Calculated properties

Rb2CuAuI6 (I4/mmm) by DFT (r2SCAN) → E_form -0.93 eV atom⁻¹
CrPt5P (P4/mmm), AFM, alternating (100) planes by r2SCAN-L (remark: doubtful: it includes the strain energy of another functional's geometry) → ΔE vs. ferromagnetic start 108.1 meV per Cr atom
C12H10Cl2HgN2O4 (P-1), (001) biaxial strain, ε = -4.5% by DFT-LDA (remark: doubtful) → directionally averaged hole effective mass (harmonic mean) 2.905 m0
NpCuPO (P4/nmm), +2.4% uniaxial strain along [001], other dimensions held by hybrid DFT (HSE06) → maximum site-projected spin moment 3.085 μ_B